Relaxed structures from a DFT study of As on Pt's site at the top of the slip by 1/6[11-2] on (111) in Pt (Fm-3m)

They can include metastable forms and reference structures, such as a clean host or a free molecule. Learned potentials proposed many of the starting structures, and made any amorphous part.

A guest at one site (AsPt119), relaxed in r2SCAN with the slip held:
120
Lattice="8.3613 -4.8274 0 0 9.6548 0 -0.1672 1.5126 22.8473" pbc="T T T"
Pt 5.578 -1.614 1.093
Pt 4.17 0.795 1.089
Pt 6.968 0.8 1.094
Pt 0.006 3.209 1.09
Pt 2.784 3.207 1.091
Pt 5.572 3.213 1.093
Pt 1.395 5.631 1.092
Pt 4.183 5.626 1.094
Pt 6.979 5.623 1.089
Pt 0.004 8.048 1.088
Pt 2.785 8.047 1.089
As 1.381 0.863 1.202
Pt 4.188 -0.811 3.367
Pt 6.977 -0.806 3.371
Pt 0 1.609 3.367
Pt 2.786 1.608 3.364
Pt 5.566 1.601 3.369
Pt 1.394 4.036 3.37
Pt 4.172 4.021 3.371
Pt 6.96 4.015 3.367
Pt -0.003 6.446 3.369
Pt 2.791 6.446 3.37
Pt 5.582 6.429 3.37
Pt 1.393 8.853 3.352
Pt 2.786 -0.002 5.635
Pt 5.573 -0.001 5.645
Pt 1.393 2.417 5.639
Pt 6.966 2.411 5.644
Pt -0.001 4.829 5.646
Pt 2.789 4.829 5.646
Pt 5.575 4.826 5.645
Pt 1.394 7.234 5.649
Pt 4.183 7.24 5.645
Pt 0 9.653 5.635
Pt 6.961 -2.409 5.655
Pt 4.187 2.417 5.653
Pt 5.564 -1.605 7.922
Pt 1.393 0.806 7.908
Pt 4.178 0.808 7.912
Pt 6.967 0.803 7.915
Pt -0.003 3.216 7.914
Pt 2.79 3.216 7.913
Pt 5.583 3.222 7.92
Pt 1.393 5.624 7.918
Pt 4.181 5.631 7.915
Pt 6.969 5.635 7.912
Pt 0.004 8.045 7.909
Pt 2.783 8.046 7.91
Pt 4.179 -0.803 10.211
Pt 6.967 -0.807 10.215
Pt -0.002 1.609 10.215
Pt 2.788 1.612 10.213
Pt 5.577 1.607 10.212
Pt 1.395 4.022 10.214
Pt 4.182 4.022 10.214
Pt 6.968 4.021 10.21
Pt 0.002 6.436 10.211
Pt 2.785 6.437 10.211
Pt 5.572 6.435 10.213
Pt 1.393 8.855 10.211
Pt 5.411 -1.706 12.548
Pt 4.015 0.706 12.547
Pt 6.802 0.71 12.549
Pt 5.404 3.121 12.548
Pt 8.193 3.124 12.545
Pt 1.226 5.539 12.55
Pt 4.012 5.535 12.549
Pt 6.799 5.534 12.548
Pt 2.623 7.949 12.545
Pt 8.196 -1.705 12.553
Pt 1.226 0.706 12.554
Pt 2.616 3.12 12.552
Pt 4.013 -0.901 14.845
Pt 6.801 -0.901 14.849
Pt 5.406 1.514 14.845
Pt 8.193 1.512 14.845
Pt 4.012 3.926 14.849
Pt 6.802 3.927 14.845
Pt 2.621 6.339 14.846
Pt 5.408 6.341 14.845
Pt 1.227 8.753 14.847
Pt 8.195 -3.315 14.85
Pt 2.62 1.512 14.85
Pt 1.226 3.926 14.851
Pt 6.802 -2.512 17.117
Pt 2.62 -0.094 17.118
Pt 5.412 -0.1 17.109
Pt 8.196 -0.098 17.117
Pt 1.226 2.318 17.125
Pt 4.012 2.315 17.117
Pt 6.801 2.317 17.112
Pt 2.618 4.729 17.117
Pt 5.402 4.728 17.109
Pt 8.194 4.734 17.117
Pt 4.013 7.144 17.112
Pt 1.226 7.152 17.107
Pt 5.406 -1.708 19.387
Pt 8.193 -1.705 19.397
Pt 1.227 0.709 19.4
Pt 4.022 0.702 19.378
Pt 6.801 0.709 19.386
Pt 2.621 3.122 19.398
Pt 5.408 3.12 19.387
Pt 8.194 3.123 19.386
Pt 1.226 5.545 19.376
Pt 4.013 5.535 19.386
Pt 6.792 5.53 19.377
Pt 2.62 7.95 19.386
Pt 8.202 -3.311 21.675
Pt 4.005 -0.898 21.664
Pt 6.797 -0.899 21.664
Pt 2.612 1.516 21.677
Pt 5.399 1.518 21.663
Pt 8.192 1.505 21.662
Pt 1.226 3.918 21.669
Pt 4.017 3.927 21.664
Pt 6.809 3.929 21.664
Pt 2.622 6.332 21.663
Pt 5.414 6.345 21.663
Pt 1.227 8.751 21.666
